DFT results

We ran r2SCAN on ordered Ga0.5Al0.5P (P-4m2, tetragonal) and found that its highest infrared-active longitudinal optical mode frequency is 477 1/cm. We ran HSE06 on hole-type charge carriers in Ho2O2(SO4) (C2/c, monoclinic) and found that its maximum PF/τ at 300 K is 43 ×10¹⁰ W/(m K² s), its maximum PF/τ at 600 K is 57 ×10¹⁰ W/(m K² s) and its maximum PF/τ at 900 K is 56 ×10¹⁰ W/(m K² s). When Sr2Hf3S8 (C2/m, monoclinic) is calculated with r2SCAN+rVV10, the percent change in lattice parameter a per 1% change in volume is 0.43, the Δb/b (%) per 1% ΔV/V is 0.38 and the percent c-axis strain at 1% volumetric strain is 0.23. When RbCr(SO4)2 (P-3, trigonal) is calculated with r2SCAN+U, the rms displacement of Rb along c at 298 K is 0.164 Å, the r.m.s. amplitude of thermal vibration of Rb transverse to the c-axis at T = 298 K is 0.128 Å, the rms displacement of Cr along c at 298 K is 0.092 Å, the r.m.s. amplitude of thermal vibration of Cr transverse to the c-axis at T = 298 K is 0.069 Å, the rms displacement of S along c at 298 K is 0.090 Å and the r.m.s. amplitude of thermal vibration of S transverse to the c-axis at T = 298 K is 0.075 Å. When electrons in LiMgAuSn (F-43m) is calculated with r2SCAN+SOC (remark: The undoped crystal's own electrons and holes change the coefficient by 10 μV/K or more up to 10²¹ per cm³ at 300 K, up to 10²¹ at 600 K and up to 10²¹ at 900 K, and the second set's often at heavier doping and lower temperature too. Those values hang on the overlap, and on giving electrons and holes the same relaxation time. r2SCAN can close a real gap. HSE06 gives these bands no gap), the absolute Seebeck coefficient S(T = 300 K) at doping level N = 1e+18 cm⁻³ is 0 uV/K, the absolute Seebeck coefficient S(T = 300 K) at doping level N = 1e+19 cm⁻³ is 0 uV/K, the absolute Seebeck coefficient S(T = 300 K) at doping level N = 1e+20 cm⁻³ is 0 uV/K and the absolute Seebeck coefficient S(T = 300 K) at doping level N = 1e+21 cm⁻³ is -1 uV/K. We ran r2SCAN on ordered Ga0.5Al0.5N (I-42d, tetragonal) and found that its phonon free energy at 50 K is 89 meV atom⁻¹, its phonon free energy at 100 K is 88 meV atom⁻¹, its phonon free energy at 200 K is 83 meV atom⁻¹, its phonon free energy at 298 K is 73 meV atom⁻¹, its phonon free energy at 600 K is 10 meV atom⁻¹ and its phonon free energy at 1000 K is -126 meV atom⁻¹. We ran r2SCAN on AgCu2VSe4 (P-42m) and found that its electronic dielectric constant is 7.12, its phonon contribution to the static permittivity is 0.50, its refractive index is 2.67, its birefringence Δn is 0.142, its normal-incidence reflectivity from ε∞ is 0.207 and its electronic contribution to the polarizability is 30.7 Å³ per formula unit. When CuMgCoO4 (Imma, orthorhombic) is calculated with r2SCAN+U, the volume per atom is 9.8 Å³ per atom. We ran r2SCAN+SOC on tetragonal chalcocite (Cu2S) (remark: The undoped crystal's own electrons and holes change the coefficient by 10 μV/K or more up to 10¹⁹ per cm³ at 900 K, and the second set's often at heavier doping and lower temperature too. Those values, of which some even have their sign reversed, hang on the gap, and on giving electrons and holes the same relaxation time. r2SCAN usually makes a gap too narrow. HSE06 gives these bands a gap of 1.73 eV) and found that its intrinsic Seebeck coefficient at 600 K is -556 uV/K and its intrinsic Seebeck coefficient at 900 K is -384 uV/K. When perovskite LuCrO3 is calculated with r2SCAN+U, the highest lattice vibrational frequency is 704 1/cm, the mean vibrational frequency is 367 1/cm, the Debye temperature ΘD based on the mean phonon frequency ⟨ω⟩ is 704 K, the widest phononic band gap is 66 1/cm, the E_ZPE is 68.2 meV atom⁻¹ and the specific heat at constant volume at 298 K is 0.343 J/g·K. We ran HSE06+SOC on free carriers (electrons) in Ba2InO3F (P4/nmm, tetragonal) and found that its maximum PF/τ at 300 K is 2.8 ×10¹⁰ W/(m K² s), its maximum PF/τ at 600 K is 8.1 ×10¹⁰ W/(m K² s) and its maximum PF/τ at 900 K is 16 ×10¹⁰ W/(m K² s). When AgTi3S6 (P-31c, trigonal) is calculated with r2SCAN, the Ti–S nearest-neighbor distance is 2.42 Å and the Ag–S nearest-neighbor distance is 2.68 Å.